First-principles data

| formula | symmetry | method | result |
|---|---|---|---|
| Ta2CTe2 | R-3m | r2SCAN | mean density of states in a window of roughly ±0.2 eV centred on E_F 0.230 states/eV per atom |
| Ti2CuB2 | P4/mbm | PBEsol | ΔH_f -0.63 eV/atom |